{"formula": "HZO (HfZrO₄)", "sg": "#7", "case": "oxygen–oxygen complex (Oᵢ–Oᵢ), alloy in an ordered configuration", "xc": "HSE06", "remark": "O_i–O_i(-4) may not be converged", "net spin moment (charge -4) [μB]": 0}
{"formula": "AgScP₂Se₆", "sg": "#163", "case": "substitutional chlorine impurity at the selenium site, in the growth limit that most favours this defect", "xc": "r2SCAN+rVV10 with HSE06 band edges", "formation energy with Fermi level in mid gap [eV]": 1.23}
{"formula": "double perovskite Ba₂MgMoO₆", "case": "vacant molybdenum site", "xc": "DD-RSH-CAM", "transition level above valence band (+4/+3) [eV]": 0.32, "transition level below conduction band (+4/+3) [eV]": 4.17, "transition level above valence band (-2/-6) [eV]": 3.41, "transition level below conduction band (-2/-6) [eV]": 1.08}
{"formula": "SrCa₃Te₄", "sg": "#65", "case": "substitutional lithium impurity at the calcium site, 4f (0.25, 0.25, 0.5), growth limit minimizing the defect's ΔHf", "xc": "r2SCAN+rVV10 with HSE06 band edges", "remark": "further charges may be stable", "formation energy with Fermi level at valence band top (charge +1) [eV]": 1.58, "formation energy with Fermi level at valence band top (charge 0) [eV]": 1.14, "formation energy with Fermi level at valence band top (charge -1) [eV]": 1.21}
{"formula": "Ti₁.₅Nb₁.₅B₄", "sg": "#71", "case": "substitutionally disordered alloy", "xc": "r2SCAN", "mixing energy [meV/atom]": -37.1, "interaction parameter [eV per shared site]": -0.346, "density [g/cm³]": 6.00, "volume above Vegard's law [%]": 0.0}
{"formula": "diamond cubic Si", "sg": "Fd-3m", "case": "Sn on Si's site", "xc": "HSE06", "remark": "shallow levels aren't counted", "only stable charge [e]": 0}
{"formula": "SrAg₂Sn₂", "sg": "#139", "case": "(101)-oriented surface, Ag-terminated, with Sn beneath and, on the other side, Sr-terminated, with Ag beneath", "xc": "r2SCAN", "mean surface energy [J/m²]": 0.77, "mean tensile surface stress averaged over directions [N/m]": 0.5}
{"formula": "Ca₂SnO₂S₂", "sg": "#12", "case": "(001)-oriented surface, S-terminated, with Ca beneath", "xc": "r2SCAN", "calculated gap at face [eV]": 2.76}
{"formula": "Sr₂ZnS₃", "sg": "#62", "case": "substitutional lithium impurity at the zinc site, in the growth limit that most favours this defect", "xc": "r2SCAN with HSE06 band edges", "formation energy with Fermi level at valence band top (charge +1) [eV]": 0.43, "formation energy with Fermi level at valence band top (charge 0) [eV]": 0.77, "formation energy with Fermi level at valence band top (charge -1) [eV]": 1.32}
{"formula": "argutite (germanium dioxide)", "case": "hydrogen–vacancy complex (Hᵢ–Va(O))", "xc": "HSE06", "remark": "shallow levels aren't counted", "highest stable charge [e]": 3}
{"formula": "LaTiNbIr2", "sg": "I-4m2", "case": "(001) surface, ending in half a plane of La over Ir", "xc": "r2SCAN", "work function [eV]": 2.60}
{"formula": "AgCd₂AlS₄", "sg": "#121", "case": "vacant aluminum site", "xc": "r2SCAN with HSE06 band edges", "remark": "further charges may be stable", "transition level above valence band (0/-1) [eV]": 1.22, "transition level below conduction band (0/-1) [eV]": 1.25, "transition level above valence band (-1/-2) [eV]": 1.92, "transition level below conduction band (-1/-2) [eV]": 0.55, "transition level above valence band (-2/-3) [eV]": 1.96, "transition level below conduction band (-2/-3) [eV]": 0.51}
{"formula": "Sb2Te2S", "sg": "R-3m", "case": "(01-111) surface, ending in Te over Sb", "xc": "r2SCAN+rVV10", "calculated gap at face [eV]": 0.28}
{"formula": "In₀.₁₂₅Sb₁.₈₇₅S₃", "sg": "#62", "case": "substitutionally disordered alloy", "xc": "r2SCAN+rVV10", "mixing energy [meV/atom]": 7.1, "interaction parameter [eV per shared site]": 0.303, "density [g/cm³]": 4.58, "volume above Vegard's law [%]": -0.8}
{"formula": "Pr4Bi3", "sg": "I-43d", "case": "(100) surface, ending in half a plane of Bi over 2 Pr", "xc": "r2SCAN+rVV10", "surface energy [J/m2]": 1.00}
{"formula": "Zn₃In₂Se₆", "sg": "#146", "case": "antisite selenium on the zinc sublattice, in the growth limit that most favours this defect", "xc": "r2SCAN+rVV10 with HSE06 band edges", "remark": "further charges may be stable", "formation energy with Fermi level at valence band top (charge +2) [eV]": 0.81, "formation energy with Fermi level at valence band top (charge +1) [eV]": 0.91, "formation energy with Fermi level at valence band top (charge 0) [eV]": 1.35, "formation energy with Fermi level at valence band top (charge -1) [eV]": 2.90, "formation energy with Fermi level at valence band top (charge -2) [eV]": 4.45}
{"formula": "Sr6Y2Al4O15", "sg": "C2", "case": "(001) surface, ending in Sr over O, from the bulk band edges", "xc": "HSE06", "electron affinity [eV]": -0.23}
{"formula": "tricalcium aluminate (Ca₃Al₂O₆)", "sg": "#139", "case": "(001)-oriented surface, O-terminated, with Ca beneath", "xc": "r2SCAN", "surface energy [J/m2]": 1.01}
{"formula": "β-gold monoselenide", "case": "(100)-oriented surface, Se-terminated, with 2 Au beneath", "xc": "r2SCAN+rVV10", "surface energy [J/m2]": 0.25}
{"formula": "TiSnO₄", "sg": "#109", "case": "oxygen self-interstitial, in the growth limit that most favours this defect", "xc": "r2SCAN with HSE06 band edges", "remark": "further charges may be stable", "formation energy with Fermi level at valence band top (charge 0) [eV]": 3.20, "formation energy with Fermi level at valence band top (charge -1) [eV]": 5.75, "formation energy with Fermi level at valence band top (charge -2) [eV]": 7.81}
{"formula": "α-Si3N4", "sg": "P31c", "case": "interstitial N", "xc": "r2SCAN with HSE06 band edges", "zero phonon line (electron capture at charge +1) [eV]": 3.51, "relaxation energy (electron capture at charge +1) [eV]": 0.80, "mean phonon energy (electron capture at charge +1) [meV]": 83, "lower bound on the Huang Rhys factor (electron capture at charge +1)": 9.7, "classical barrier to nonradiative capture (electron capture at charge +1) [eV]": 2.29, "emission peak if radiative (electron capture at charge +1) [eV]": 2.71}
{"formula": "Li₄SeO₅", "sg": "#15", "case": "vacant lithium site, 8f site at (0.11, 0.17, 0.44)", "xc": "r2SCAN with HSE06 band edges", "remark": "further charges may be stable", "unpaired electrons (charge 0)": 1, "unpaired electrons (charge -1)": 0.00}
{"formula": "MgHgSe₂", "sg": "#156", "case": "(101̄0)-oriented surface, HgSe-terminated, with MgSe beneath, from the bulk band edges", "xc": "HSE06", "ionization energy [eV]": 6.24}
{"formula": "Sr₂MgUO₆", "sg": "#14", "case": "substitutional niobium impurity at the uranium site", "xc": "r2SCAN with HSE06 band edges", "transition level above valence band (0/-1) [eV]": 1.05, "transition level below conduction band (0/-1) [eV]": 2.98}